Calculated properties

LDA gives hexagonal ordered Ge₀.₅Si₀.₅C in P6̄m2, no. 187 (ε_[11̄00] = -2%, uniaxial) an effective mass of electrons of 0.37 m_0.
LDA predicts that CaSe in P63/mmc has an effective mass of electrons of 0.53 m_0.
LAK predicts that trigonal indium aluminum phosphide InAl₂P₃ in P3m1, no. 156 has an effective mass of electrons of 0.37 m_0.
PW91 predicts that tetragonal ordered Mg₀.₅Zn₀.₅O in P4/mmm, no. 123 (under biaxial strain of +2.4% in the (001) plane, other dimensions fixed) has an effective mass of electrons of 0.21 m_0.